Compound; System; Theory; Remark; Maximum zone-center phonon frequency (no LO-TO splitting) [cm^-1]
full-Heusler AlFeCo₂; uniaxially strained by +1.5% along [111]; PBEsol; without LO-TO splitting; 362